Calculated properties

We ran PBEsol on NbO6Pb2Zr (P4/mmm, #123) (uniaxial [100] strain of +1.2%) and found that its average DOS within approximately ±0.2 eV of the Fermi level is 0.403 states/eV per atom, its E_strain is 0.266 meV atom⁻¹ and its applied uniaxial stress (σ > 0 for tension) is 0.842 GPa.
When IrNi2PdSi4 (Pm, #6) is calculated with PBEsol, the ρ is 8.378 g/cc, the mean NN distance is 2.318 Å, the lattice parameter along the a axis is 5.394 Å, the unit-cell edge length b is 3.299 Å, the c lattice constant is 5.884 Å and the angle between the a and c axes of the conventional cell is 90.24 deg.
When SnGeSi2O8 (P1) (-2.4% biaxial strain in the (001) plane) is calculated with PBEsol, the lattice parameter along the a axis is 4.916 Å, the unit-cell edge length b is 4.920 Å, the c lattice constant is 7.347 Å, the ρ is 3.509 g/cc, the mean NN distance is 1.685 Å and the d_min(O–first shell) is 1.620 Å.
When GaAl3O6 (R3) (-2% uniaxial strain along [11-20]) is calculated with PBEsol, the lattice parameter along the a axis is 4.834 Å, the c lattice constant is 13.17 Å, the ρ is 4.674 g/cc, the mean NN distance is 1.859 Å, the d_min(Ga–first shell) is 1.892 Å and the longest Ga bond length in the first coordination shell is 2.119 Å.
We ran PBE on Ba2BiO6Ta (P4/mmm, #123) and found that its average DOS within approximately ±0.2 eV of the Fermi level is 0.093 states/eV per atom.
We ran PBE on Al2Ga2NP3 (Pm, #6) and found that its formation energy is -0.5 eV atom⁻¹.
When SnSiC2 (R3m) (on the lattice of PbSiC2) is calculated with GW (G0W0 from PBE), the calculated E_g (direct) is 2.531 eV.
We ran LDA on InGaAsSb (R3m) (+1.5% uniaxial strain along [11-20]) and found that its E_strain is 1.434 meV atom⁻¹ and its applied uniaxial stress (σ > 0 for tension) is 1.153 GPa.
When Al (Fm-3m) (-1.2% biaxial strain in the (110) plane) is calculated with PBEsol, the total density of states (TDOS) at E_F is 0.400 states/eV per atom, the average v_F is 14.27 10⁵ m/s, the E_strain is 1.050 meV atom⁻¹ and the avg. in-plane stress (+ = tension) is -1.198 GPa.
We ran PBE on ordered ZnSe0.8Te0.2 (I-4m2, #119) (-2% isotropic strain within the (100) plane) and found that its c lattice constant is 28.46 Å, its ρ is 5.304 g/cc, its mean NN distance is 2.483 Å, its d_min(Te–first shell) is 2.602 Å, its longest Te bond length in the first coordination shell is 2.615 Å and its out-of-plane strain ε_⊥ for the (100) orientation is 1.526 %.
When Al2BiLaO6 (R32, #155) (+1.5% isotropic strain within the (0001) plane) is calculated with PBE, the cell volume per atom is 11 Å3/atom.
We ran PBEsol on CHfN2Zr2 (I4/mmm, #139) and found that its cell volume per atom is 12 Å3/atom.